First-principles data

At the transition-state theory with Eckart tunneling on PBE0-D3(BJ)//ωB97X-D3(BJ) level, the gas-phase abstraction pathway from CrO2Cl2 + CH3 to CrO2Cl + CH3Cl (remark: not checked against measurements) shows a log10 k at 100 °C (high-pressure limit, k in cm³ molecule⁻¹ s⁻¹) of -11.0, a log10 k at 200 °C (high-pressure limit, k in cm³ molecule⁻¹ s⁻¹) of -11.2, a log10 k at 300 °C (high-pressure limit, k in cm³ molecule⁻¹ s⁻¹) of -11.3 and a log10 k at 400 °C (high-pressure limit, k in cm³ molecule⁻¹ s⁻¹) of -11.4.
At the LAK on r2SCAN geometries level, an O atom (bonded to 1 Ga and 2 Zn; to 1 In, 1 Ga and 2 Zn without the defect; 3.10 Å from the defect) at two interstitial H from a split H2 (charge 0; as one H on metal and a hydroxyl; the metals nearest to either H are Zn at 1.6 Å, Zn at 2.5 Å, In at 2.6 Å, In at 2.6 Å and In at 2.8 Å) in non-crystalline In–Ga–Zn oxide with [In]:[Ga]:[Zn] = 1:1:2 (remark: such values missed their lab check; a learned potential made the glass) shows a C_Q (e²qQ/h) of ¹⁷O of 2.51 MHz.
At the DFT (r2SCAN) level, an In atom (bonded to 5 O; 3.64 Å from the defect) at an O vacancy holding two H (charge +2; as one H on metal and a hydroxyl; the missing O was bonded to 2 Ga and 1 Zn; nearest metals Ga at 1.6 Å, Zn at 2.7 Å, Ga at 2.8 Å, Ga at 2.8 Å and Ga at 3.1 Å) in non-crystalline In–Ga–Zn oxide with [In]:[Ga]:[Zn] = 1:2:1 (remark: such values missed their lab check, which had only other elements; a learned potential made the glass) shows a ¹¹⁵In quadrupole coupling C_Q (eQV_zz/h) of 134 MHz and an electric field gradient asymmetry parameter of 0.88.
At the DFT (r2SCAN) level, an In atom (bonded to 6 O; 2.80 Å from the defect) at interstitial H (charge -1; as H on metal; nearest metals In at 1.8 Å, In at 2.1 Å, In at 2.8 Å, In at 3.1 Å and In at 3.2 Å) in amorphous In-Zn oxide (In:Zn = 5:1) (remark: not checked against measurements; a learned potential made the glass; usually not the lowest form at this charge; without the cell's charged background, about 0.2 eV higher per unit of positive charge; with the core hole its sign may differ) shows a ΔE_B(In 1s, initial state) with respect to the pristine-film In average of -0.44 eV and an In 1s BE shift (initial state only, same atom, defective minus pristine) of -0.11 eV.
At the DFT (r2SCAN) level, lithium substituting for aluminum (LiAl) in ScAl (space group Pm-3m) (remark: not checked against measurements) shows a dissolution energy of Li with elemental bulk Li and Al as reference states of 0.52 eV.
At the DFT (r2SCAN) level, an In atom (bonded to 5 O; to 6 O without the defect; 2.71 Å from the defect) at an O vacancy with one H 2.8 Å away (charge -1; as H on metal; the missing O was bonded to 3 In; the metals nearest to the vacant site are In at 1.4 Å, Zn at 2.0 Å, Zn at 2.4 Å, In at 2.5 Å and Zn at 3.2 Å) in a-InZnO (In:Zn = 2:1) (remark: not checked against measurements; a learned potential made the glass; the structure isn't a minimum in HSE06; it may ionize in a larger cell; metals trap two of the electrons, and in HSE06 such forms are almost never as stable as charge +1; without the cell's charged background, about 0.2 eV higher per unit of positive charge; with the core hole its sign may differ) shows a ΔE_B(In 1s, initial state) with respect to the pristine-film In average of 0.14 eV and an In 1s BE shift (initial state only, same atom, defective minus pristine) of 0.27 eV.
According to hybrid DFT (HSE06), F migration by the vacancy mechanism in BN (space group F-43m) (path: the lowest for long-range travel, on N's site, paired with a vacancy of N, charge +3) (remark: the pair may not be bound; not checked against measurements) has a barrier height for migration of 6.08 eV.
At the DFT (r2SCAN) level, an extra Mg atom in amorphous Cu50Zr50 (relaxed from the largest voids, mean over sites) (remark: this method missed its lab check; a learned potential made the glass; single hops understate the barrier to diffusion) shows a minimum single-hop barrier of 0.73 eV.
According to HSE06 ΔSCF on r2SCAN geometries, Al on Hf's site next to Ba on Hf's site in monoclinic HfO2 (space group P21/c) (charge -3, atom: Al with 5 O at 1.78 to 2.01 Å, part of the defect) (remark: such values missed their lab check, which had only other elements) has an Al 2p core-level shift with respect to Al_Hf in the -1 charge state of -0.85 eV.
At the G0W0@ωB97X-D3(BJ)//ωB97X-D3(BJ) level, gaseous ZnCl2(CO) (name: carbonyldichlorozinc) (remark: not checked against measurements) shows a BE of occupied level 2 (levels counted from the highest, degeneracies grouped) of 11.7 eV, a BE of occupied level 3 (levels counted from the highest, degeneracies grouped) of 11.9 eV, a BE of occupied level 4 (levels counted from the highest, degeneracies grouped) of 12.7 eV, a BE of occupied level 5 (levels counted from the highest, degeneracies grouped) of 13.2 eV, a BE of occupied level 6 (levels counted from the highest, degeneracies grouped) of 16.1 eV and a BE of occupied level 7 (levels counted from the highest, degeneracies grouped) of 18.1 eV.
According to RPBE ΔSCF on r2SCAN+rVV10 geometries, a surface Co atom (bonded to 9 Co, and to C and Co of the adsorbate; level with the adsorbate-free surface's top heavy atom; one of 2 alike) beside intact adsorbed CoCp(CO)2 on clean Co(0001) surface (coverage 1.19 per nm²) (remark: its lab check passed, but had no case like this; its calibration, in a metal, may not carry over; about the mean of a spin-split line) has a BE(Co 2p3/2) relative to the Fermi edge with single-line experimental calibration of 778.24 eV.
According to CCSD(T)//ωB97X-D3(BJ), gaseous SeCl(NEt2) (name: chloro(diethylamido)selenium) (remark: not checked against measurements; the ion is at best metastable) has an adiabatic ionization energy of 8.01 eV.